We ran r2SCAN+rVV10 shifted to the HSE06 gap on ScRhCl6 in C2 and found that its refractive index at 589 nm (perpendicular to the ab plane) is 2.05, its refractive index at 589 nm (along a) is 2.13 and its refractive index at 589 nm (along b) is 2.14.
When KNaTiS3 in Cmcm, No. 63 is calculated with r2SCAN+rVV10, the electron mass (along c) is 0.45 m_e, the electron mass (along a) is 1.0 m_e and the electron mass (along b) is 11 m_e.
When Ba3Cu2Zn2As4 in P-3m1 is calculated with r2SCAN+rVV10, the elastic constant (C11) is 118 GPa, the elastic constant (C12) is 31.5 GPa, the elastic constant (C13) is 33.5 GPa, the elastic constant (C33) is 107 GPa, the elastic constant (C44) is 31.9 GPa and the elastic constant (C14) is -4.9 GPa.
We ran r²SCAN on ZrV2P in Cmcm, No. 63 (remark: metallic, and in good metals electrons carry most of the heat) and found that its bulk over shear modulus is 1.60, its longitudinal sound speed is 7.24 km/s, its transverse sound speed is 4.22 km/s, its mean sound speed is 4.69 km/s, its Debye temperature is 564 K and its minimum lattice thermal conductivity is 1.4 W/(m K).
When Pt8B2P in C2/m, No. 12 is calculated with r²SCAN, the states at the Fermi level per eV per atom of its element (Pt 5d) is 0.41, the states at the Fermi level per eV per atom of its element (B 2p) is 0.16 and the states at the Fermi level per eV per atom of its element (P 3p) is 0.21.
When Ti6Co7Ga16 in I4/mmm, No. 139 is calculated with r²SCAN, the states at the Fermi level per eV per atom of its element (Ti 3d) is 0.90, the states at the Fermi level per eV per atom of its element (Co 3d) is 0.87, the states at the Fermi level per eV per atom of its element (Ga 4s) is 0.013 and the states at the Fermi level per eV per atom of its element (Ga 4p) is 0.14.
We ran r2SCAN+rVV10 on KBiTe2 in R-3m, No. 166 and found that its electron density of states mass is 0.27 m_e, its effective density of conduction states at 300 K is 3.6e+18 per cm³, its distance to the next conduction band is 0.70 eV, its hole mass is 1.3 m_e, its hole density of states mass is 8.2 m_e and its effective density of valence states at 300 K is 5.9e+20 per cm³.
We ran r²SCAN on La3Ni4Sb4 in Immm and found that its electrons per atom (filled shells, Sb 5s) is 1.5, its band centre from the Fermi level (filled shells, Sb 5s) is -10.00 eV, its electrons per atom (filled shells, Sb 5p) is 3.6 and its band centre from the Fermi level (filled shells, Sb 5p) is -3.42 eV.
We ran r²SCAN on Ti5CuIn4 in P4/mmm, No. 123 and found that its formation energy is -0.2 eV/atom.
When Sr2InSbO6 in Fm-3m is calculated with r2SCAN + spin-orbit coupling, the valence split off energy is 0.018 eV, the valence spin splitting is 0.00 meV, the valence spin splitting coefficient α is 0.00 eV Å, the conduction spin splitting is 0.00 meV and the conduction spin splitting coefficient α is 0.00 eV Å.
We ran r²SCAN on Ba3Ga5 in Cmcm, No. 63 and found that its resistivity times mean free path along worst axis is 56.0 ×10⁻¹⁶ Ω m².
We ran r²SCAN on Si in Ia-3, No. 206 and found that its bulk modulus is 92 GPa. As measured, it has a bulk modulus of 117 GPa (Si-III (bc8), pressure derivative fixed at 5, compression).
When WBrCl3 in P-1, No. 2 is calculated with r2SCAN+U+rVV10, the sizes of spin moments (with spin-orbit coupling, W) is 1.19 μB.
When AuV2O6 in Ibam, No. 72 is calculated with HSE06, the computed band gap is 1.6 eV.
When Nb5Rh6Au in Immm is calculated with r²SCAN, the colour CIELAB (L*) is 83, the colour CIELAB (a*) is 0.00, the colour CIELAB (b*) is 1 and the colour CIELAB (C*) is 1.
When Ti2Pd4Zn3 in C2/m, No. 12 is calculated with r²SCAN, the permittivity at 633 nm (ε1) is 3.3 and the permittivity at 633 nm (ε2) is 24.
When Sr2Ni2Zn15 in R-3m, No. 166 is calculated with r²SCAN, the colour CIELAB (L*) is 85, the colour CIELAB (a*) is 0.00, the colour CIELAB (b*) is 1 and the colour CIELAB (C*) is 1.
When LaMgAuTe3 in P21/m, No. 11 is calculated with r2SCAN+rVV10, the hole mass (along b) is 0.13 m_e, the hole mass (at 3° from a) is 0.91 m_e and the hole mass (at 3° from the normal to the ab plane) is 2.3 m_e.
We ran r2SCAN+rVV10 on C14H20N4S in P21 and found that its distance to the next valence band is 0.00 eV.
We ran r²SCAN on Ba3Sc2O7 in I4/mmm, No. 139 and found that its interband ε2 (0.5 eV) is 14, its interband ε2 (0.75 eV) is 5.2, its interband ε2 (1 eV) is 5.7, its interband ε2 (1.25 eV) is 1.9, its interband ε2 (1.5 eV) is 1.4 and its interband ε2 (2 eV) is 0.81.
When MnPdZn2 in Fm-3m, No. 225 is calculated with r²SCAN, the interband ε2 (0.5 eV) is 11, the interband ε2 (0.75 eV) is 5.7, the interband ε2 (1 eV) is 6.0, the interband ε2 (1.25 eV) is 7.8, the interband ε2 (1.5 eV) is 11 and the interband ε2 (2 eV) is 7.9.
We ran r2SCAN+rVV10 on La4RuSeS2 in P2/m, No. 10 and found that its mean Bader basin volume (La) is 22.8 Å³, its mean Bader basin volume (Ru) is 31.7 Å³, its mean Bader basin volume (Se) is 31.9 Å³ and its mean Bader basin volume (S) is 29.6 Å³.
When CaPb4Te5 in I4/mmm, No. 139 is calculated with r2SCAN+rVV10 shifted to the HSE06 gap, the refractive index at 589 nm (across c) is 7.17 and the refractive index at 589 nm (along c) is 6.03.
We ran r²SCAN on LaMg2Cu2 in I4/mmm, No. 139 and found that its states at the Fermi level per eV per atom of its element (La 5d) is 1.30, its states at the Fermi level per eV per atom of its element (La 4f) is 0.13 and its states at the Fermi level per eV per atom of its element (Cu 3d) is 0.080.
We ran r²SCAN on HfZr2Ni3PdAs4 in Pm, No. 6 and found that its electrons per atom (filled shells, Pd 4d) is 9.1, its band centre from the Fermi level (filled shells, Pd 4d) is -4.02 eV, its electrons per atom (filled shells, As 4s) is 1.5, its band centre from the Fermi level (filled shells, As 4s) is -12.24 eV, its electrons per atom (filled shells, As 4p) is 3.8 and its band centre from the Fermi level (filled shells, As 4p) is -4.39 eV.
When Mg4NiGa in C2/c, No. 15 is calculated with r²SCAN, the quadrupole coupling size (Ga) is 14.1 MHz and the highest NQR line (Ga) is 7.42 MHz.
We ran r2SCAN+rVV10 on BiZr4Te3 in Pmmn and found that its mean Bader charge (Bi) is -0.98 e, its mean Bader charge (Zr) is 1.07 e and its mean Bader charge (Te) is -1.10 e.
When Chevrel-phase BaMo6Se8 is calculated with r²SCAN, the unscreened plasma energy of free electrons is 1.04 eV, the lowest plasmon is 22.43 eV, the sunlight absorbed by an opaque piece is 65 %, the daylight through a 10 nm film is 40 %, the width of hyperbolic range is 0.00 eV and the mean interband ε2 from 800 to 2500 nm is 4.6.
We ran r2SCAN+rVV10 on C12H9I2N3Pb in Cc, No. 9 and found that its gap slope with pressure is -139 meV/GPa, its computed gap slope with log volume is 1.67 eV, its computed least direct gap slope with log volume is 1.01 eV and its hydrostatic bulk modulus is 12.0 GPa.
When Sr19Cu19O41 in Cmmm, No. 65 is calculated with r²SCAN, the volume is 13 Å³/atom.
We ran r²SCAN on the 99Ru Mössbauer spectrum of YRuGe in I4/mmm, No. 139 and found that its isomer shift against Ru metal (Ru) is -0.30 mm/s, its quadrupole coupling (Ru) is 0.35 mm/s, its field gradient Vzz (Ru) is 4.48 ×10²¹ V/m² and its field gradient's asymmetry (Ru) is 0.02.
When Zr3Rh4P4 in Immm is calculated with r²SCAN, the plasma frequency is 2.05 eV, the rms Fermi velocity is 2.41 ×10⁵ m/s, the resistivity times mean free path is 32.4 ×10⁻¹⁶ Ω m², the lowest plasma frequency is 1.32 eV, the highest plasma frequency is 2.40 eV and the resistivity times mean free path along best axis is 23.0 ×10⁻¹⁶ Ω m².